Calculations on tetragonal As$_{2}$OSr$_{4}$ in No. 139 with r²SCAN+rVV10 yield a bulk elastic modulus of 53 GPa.

Calculations on tetragonal AlNi$_{12}$Pt$_{3}$ in No. 123 with DFT (r2SCAN) yield a Pt spin moment magnitude (with SOC) of 0.34 Bohr magnetons and a net spin moment μ$_{S}$ from a spin-orbit calculation of 9.33 μB per formula unit.

With r²SCAN+rVV10, we obtain for tetragonal Bi$_{2}$CuY in No. 129 a Fermi-level density of states of 0.29 per eV per atom.

Calculations on orthorhombic CmBO$_{3}$ in No. 62 with r²SCAN shifted to the HSE06 gap yield a refractive index at 589 nm for light polarized along a of 1.86, a b-axis refractive index at 589 nm of 1.92 and a refractive index n$_{c}$ at 589 nm of 1.92.

With DFT (r2SCAN), we obtain for NpPuN3 in C2/m a nearest-neighbour Np–N distance of 2.15 Å and a nearest-neighbour Pu–N distance of 2.25 Å.

Calculations on triclinic MgO$_{16}$Ti$_{8}$ in No. 1 with hybrid DFT (HSE06) yield a calculated direct gap E$_{g}$^dir of 1.27 eV.

With r²SCAN+U+rVV10, we obtain for SrIn2TiF8 in P2/m an average electron effective mass of 3.50 m0.

With r²SCAN+rVV10, we obtain for cubic Br$_{6}$CaCs$_{2}$Ge in No. 225 a nearest-neighbour Ge–Br distance of 2.76 Å, a nearest-neighbour Ca–Br distance of 2.83 Å and a nearest-neighbour Cs–Br distance of 3.96 Å.

With DFT (r2SCAN), we obtain for monoclinic Al$_{3}$CaEuO$_{7}$ in No. 4 an O 2p orbital occupancy per atom of 5.2 and an occupied O 2p band centre relative to the VBM of -2.04 eV.

With DFT (r2SCAN), we obtain for cubic Ag$_{2}$AuPd in No. 216 a Fermi-level DOS including spin-orbit effects of 0.27 per eV per atom.

With hybrid DFT (HSE06), we obtain for CaCuN in C2/c a calculated direct gap E$_{g}$^dir of 1.51 eV and a calculated band gap in the presence of spin-orbit coupling of 1.50 eV.

Calculations on monoclinic EuINa$_{2}$O$_{6}$ in No. 14 with r²SCAN shifted to the HSE06 gap yield a direct absorption onset at α = 1 μm⁻¹ of 3.30 eV, a calculated absorption onset energy minus bandgap of 0.09 eV, a direct absorption onset at α = 10 μm⁻¹ of 3.42 eV, an α at 589 nm (direct transitions only) of 0.00 per μm and a η$_{max}$ of an ideal 0.5 μm thick solar cell (direct transitions only) of 2.2 %.

With DFT (r2SCAN), we obtain for orthorhombic CoGeU in No. 62 an electric field gradient (EFG) V$_{zz}$ at cobalt nuclei of 5.94 ×10²¹ V/m², a Co-site field-gradient asymmetry parameter of 0.32, a Co NQCC (absolute value) of 60.3 MHz, a highest NQR transition frequency for Co of 12.8 MHz, an electric field gradient (EFG) V$_{zz}$ at germanium nuclei of 4.36 ×10²¹ V/m² and a Ge-site field-gradient asymmetry parameter of 0.09.

With r²SCAN+rVV10, we obtain for KNaMnSe3 in P-1 a nearest-neighbour Mn–Se distance of 2.42 Å, a nearest-neighbour Na–Se distance of 2.86 Å and a nearest-neighbour K–Se distance of 3.28 Å.

With r²SCAN+rVV10, we obtain for LiLaSe2 in R-3m a formation enthalpy of -1.96 eV per atom.

With hybrid DFT (HSE06), we obtain for monoclinic GePbS$_{4}$Sr in No. 11 a calculated direct gap E$_{g}$^dir of 2.66 eV, a calculated band gap in the presence of spin-orbit coupling of 2.35 eV and a calculated lowest direct bandgap including spin-orbit interaction of 2.40 eV.